Compound & Symmetry & Theory & Static dielectric constant κ \\
\hline
ordered Ga$_{0.8}$Al$_{0.2}$Sb & No. 160 & r2SCAN and r2SCAN+rVV10 & 15 \\